First-principles data

Q: What does LAK with a full core hole on r2SCAN geometries give for the O atom (of those within 4 Å) whose 1s level changes most at an O vacancy (charge 0) in amorphous In-Ga-Zn oxide (In:Ga:Zn = 2:1:3) (remark: such values missed their lab check; a learned potential made the glass; some sites may ionize in a larger cell; some sites include a lasting rearrangement of the glass)?
A: The site-averaged O K-edge NEXAFS centroid for the 4 atoms with a first coordination shell of 2 In and 2 Zn (528–548 eV window, 1 eV broadening, calibrated to the experimental peak position of ZnO) is 538.31 eV, the spectral center of mass of the oxygen K-edge XAS within 528–548 eV, after 1 eV broadening and alignment to the measured ZnO peak, mean over the 5 oxygen sites whose bonded neighbors are 1 indium, 1 gallium and 2 zinc is 538.53 eV, the O K-edge XAS onset shift vs. the same atom without the defect (mean of 27 sites) is -0.36 eV, the chemical shift of the O K absorption edge onset relative to the same atom with no defect (bottom of the range over 27 sites) is -1.23 eV, the defect-induced shift of the O K-edge XAS onset for the same atom (highest of 27 sites) is 0.12 eV and the standard deviation (1σ) of the O K-edge absorption onset shift over 27 sites is 0.28 eV.